First-principles data

V_N near the interface of SiO₂ and Si₃N₄, with SiO₂ on top (6.2 Å from interface 2 in a-Si₃N₄, coordinated by 3 Si) was studied in r²SCAN (remark: one site in one model; the same calculation in HSE06 missed its lab check), where its (0/-1) charge transition level above the VBM of amorphous Si₃N₄ equals 2.19 eV and its (-1/-3) charge transition level above the VBM of amorphous Si₃N₄ equals 2.54 eV.